- lithium chromium oxide (LiCrO₂) in C2/m: LDA+U net magnetic moment μ 0.00 Bohr magnetons per atom
- Sc2CF2 in R-3m, +0.75% shear strain between [11-20] and [0001]: DFT (LDA) (remark: doubtful: the result may have an error that comes from the set-up or the analysis) electron band mass 0.61 m_0
- SbSO in I4/mmm: DFT-PBEsol heat of formation -0.80 eV atom⁻¹
- Sn₂CaRb₂Se₄ in C2/m: PET-OMat-S (machine-learned potential) shear modulus (VRH average) 9.10 GPa, Young's modulus (Voigt–Reuss–Hill average) 23.68 GPa, ν (Hill average) 0.301, vL (polycrystal) 2.750 km s⁻¹, polycrystalline transverse sound velocity 1.468 km s⁻¹, ΘD (elastic) 151.6 K
- LuSF in R3̄m, +2.25% [0001]/[112̄0] shear strain: DFT-r2SCAN calculated lowest direct bandgap 3.580 eV
- Ba3Nb2SnO9 in P-3m1, -2% biaxial strain in the (10-10) plane: PBEsol+DMFT maximum PM-phase persistent d-shell moment 0.353 μB, largest instantaneous d-shell magnetic moment 1.496 μB, mass enhancement m*/m 1.381
- TiS3 in P21/m: GLLB-SC electron band mass 0.77 m_0
- Ga₆Ni₂Co₃Rh in I4/mmm: DFT-r2SCAN (remark: doubtful) net magnetic moment μ 0.28 Bohr magnetons per atom
- Cu₂KPSe₄ in I222: MGGAC directional harmonic mean hole mass ⟨1/mh*⟩⁻¹ 0.621 m_0
- HoAgRb₂F₆ in I4/m, lattice fixed to that of Rb₂NaHoF₆: CAM-B3LYP calculated band gap 7.87 eV
- CH₄N₂Se in Pmc2₁, pressure: 3 GPa: HSE06+D3 (remark: doubtful: two programs disagree under rVV10) b-axis length 5.595 angstrom, cell length c 6.827 angstrom
- V5Pt in C2/m: DFT-PBEsol lowest ω_opt(Γ) (< 0 if imaginary) 145.4 cm⁻¹
- Al₅Mn₂La in I4/mmm, lattice fixed to that of HfMn₂Al₅: DFT-r2SCAN density of states within about 0.4 eV of the Fermi energy 0.448 states/eV per atom, maximum local spin moment 2.751 μB
- TaAlCa₂O₆ in Fm3̄m: RPA@r2SCAN heat of formation -3.32 eV atom⁻¹
- Sn₂Rh in Fm3̄m: DFT (LDA) elastic stiffness c44 32.35 GPa, ν (Hill average) 0.372, vL (polycrystal) 4.280 km s⁻¹, polycrystalline transverse sound velocity 1.933 km s⁻¹, ΘD (elastic) 237.0 K
- Al₄NP₂Sb in Pm, lattice fixed to that of Ga₄NP₂Sb: DFT-r2SCAN density of states within about 0.2 eV of the Fermi energy 0.121 states/eV per atom
- Cu₂SrO₃ in Cmmm: PET-OMat-S (machine-learned potential) average volume per atom 13.7 Å³/atom
- NiGe in C2/m: SCAN+rVV10 density of states within about 0.2 eV of the Fermi energy 0.360 states/eV per atom, mean Fermi speed 6.106 10⁵ m/s, total energy with respect to the P213 structure -27.57 meV per atom
- Ni₂EuLaO₆ in P4/mmm: DFT-PBEsol net magnetic moment μ 0.60 Bohr magnetons per atom
- RaRbF₆ in P3̄: DFT-HSE06 (remark: doubtful: it includes the strain energy of another functional's geometry) heat of formation -1.88 eV atom⁻¹
- CdLi₂GeSe₂Te₂ in Fmm2: DFT (LDA) (remark: doubtful) electron band mass 0.13 m_0
- NiAs-type aluminium phosphide, under biaxial strain of -1.5% in the (112̄0) plane: DFT-PBEsol average volume per atom 15.6 Å³/atom
- PbPd₈Mg₆As in P2/m: PET-OMAD-S (machine-learned potential) bulk modulus B0 105 GPa
- SnBa₃O₅ in P4̄3m: DFT-HSE06 calculated lowest direct bandgap 2.634 eV
- AuSbAs in P2₁3, pressure: 4 GPa: N12 (remark: doubtful) real part of the complex refractive index at 589 nm 3.692, imaginary refractive index (589 nm) 4.281
- CdCu6In in P-6m2: PET-OMat-S (machine-learned potential) lowest ω_opt(Γ) (< 0 if imaginary) 54.39 cm⁻¹
- In₅BAlN₇ in R3m: DFT-r2SCAN average volume per atom 11.0 Å³/atom
- C₈H₂₆Al₂N₄ in P1̄, pressure: 4.5 GPa: rVV10 electron band mass 1.42 m_0
- Ag₂GeS₂Te in Imm2, +4.5% [001]/[100] shear strain: PBE0-1/3 calculated lowest direct bandgap 2.260 eV
- Co₆HfGe₆ in P6/mmm: DFT-PBEsol average volume per atom 12.7 Å³/atom
- Al₂NiRh in Pmma: r2SCAN+rVV10 density of states within about 0.2 eV of the Fermi energy 0.429 states/eV per atom
- Ba4BiO6 in R-3c, -1.2% biaxial strain in the (10-10) plane: DFT-r2SCAN cell length c 12.82 angstrom, ρ 6.834 g/cm³, avg. NN distance rNN 2.436 angstrom, shortest O–neighbor distance in the first coordination shell 2.273 angstrom, longest O bond length in the first coordination shell 2.281 angstrom, strain component in the direction normal to (101̄0) 1.150 %